Computed values

At the r²SCAN+rVV10 level, the band of the Ge-H stretch of GeH bonded to three Si (one mode per cell) at the reacting site after the step Si-H* + MoO2Cl2 → Si-MoO2Cl* + HCl on Si0.5Ge0.5(100)-(2×1):H (one H bonded to each dimer atom) (cell covering 1.2 square nanometres) (remark: not checked against measurements; this method's intensities are noisy on Si and Ge, and weak ones by twofold or more; one random arrangement of the alloy; the product may have lower forms) shows an infrared intensity (per cell, field normal to the surface) of 12 km/mol.
At the rev-vdW-DF2 level, the band of the antisymmetric C-H stretch of CH3 bonded to Ru and Si (2 modes per cell) at the reacting site before the step Cl* + SiMe3* → SiMe3Cl (earlier: SiMe3Cl dissociates at its bond to Cl) on bare Ru(0001) (1.0 nm² cell) (remark: not checked against measurements) shows an infrared intensity (per cell, field normal to the surface) of 0.1 km/mol.
At the DFT (PBEsol) level, the band of the C-H stretch of CH2 bonded to C and N (mixed with the antisymmetric C-H stretch of CH3 bonded to C; the higher in wavenumber of 2 such; one mode per cell) at the reacting site after the step N-H* + Hf(NEtMe)4 → N-Hf(NEtMe)3* + HNEtMe on NH2-terminated α-cristobalite SiO2(101) (4.9 NH2/nm²) (cell covering 1.6 square nanometres) (remark: not checked against measurements; one of several forms of this termination; the product may have lower forms; rough, from few k-points) shows an infrared intensity (per cell, summed over both in-plane directions) of 33 km/mol.
At the DFT (PBEsol) level, the band of the symmetric C-H stretch of CH3 bonded to C (one mode per cell) at the reacting site after the step Si-H* + Si(nPr)(OMe)3 → Si-Si(nPr)(OMe)2* + MeOH on H-terminated Si(100)-(2×1) (one H per dimer atom) (cell covering 1.2 square nanometres) (remark: not checked against measurements; the product may have lower forms) shows an infrared intensity (per cell, field normal to the surface) of 11 km/mol.
At the DFT (PBEsol) level, the band of the Hf-N stretch of N bonded to two C and Hf (mixed with the rock of CH3 bonded to N; 2 modes per cell) at the reacting site after the step O-H* + Hf(NMe2)4 → O-Hf(NMe2)3* + HNMe2 on Ge(100)-(2×1), with one OH and one H on each dimer, and every OH on the same side of the row (1.3 nm² cell) (remark: not checked against measurements; the product may have lower forms) shows an infrared intensity (per cell, field normal to the surface) of 10 km/mol.
At the r²SCAN+rVV10 level, the band of the N-H stretch of hydrogen-bonded NH2 bonded to Si (one mode per cell) at the reacting site after the step N-H* + Hf(NMe2)4 → N-Hf(NMe2)3* + HNMe2 on β-Si3N4(0001) with surface densities of 6.0 nm⁻² for NH2 and 6.0 nm⁻² for NH (cell covering 1.5 square nanometres) (remark: not checked against measurements; the product may have lower forms) shows an infrared intensity (per cell, field normal to the surface) of 73 km/mol.
According to rev-vdW-DF2, the band of the Hf-Cl stretch of Cl bonded to Hf (mixed with the skeletal bend at Hf bonded to seven O; 2 modes per cell) at the reacting site after the step O-HfCl3* + H2O → O-HfCl2(OH)* + HCl (earlier: HfCl4 binds at O-H and loses Cl as HCl) on OH-covered monoclinic HfO2(-111) (2.3 terminal OH nm⁻², 2.3 bridging OH nm⁻²) (cell covering 1.3 square nanometres) (remark: not checked against measurements; the product may have lower forms; less sure, as it couples to atoms that were held) has an infrared intensity (per cell, field normal to the surface) of 33 km/mol.
At the r²SCAN+rVV10 level, the band of the bend of OH bonded to two Al (mixed with the Al-O stretch of OH bonded to two Al; the 4th highest in wavenumber of 4 such; one mode per cell) at the reacting site after the step O-H* + O-MoF5* → (O)2MoF4* + HF (earlier: MoF6 binds at O-H and loses F as HF) on hydroxylated α-Al2O3(0001), with 15.3 bridging OH per nm² (1.4 nm² cell) (remark: not checked against measurements; the product may have lower forms; less sure, as it couples to atoms that were held) shows an infrared intensity (per cell, field normal to the surface) of 2.1 km/mol.
At the DFT (PBEsol) level, the band of the bend of OH bonded to Ga (6 modes per cell) on (10-10) face of GaN whose topmost Ga atoms each carry one OH and whose topmost N atoms each carry one H (cell covering 1.0 square nanometres) (remark: not checked against measurements) shows an infrared intensity (per cell, field normal to the surface) of 110 km/mol.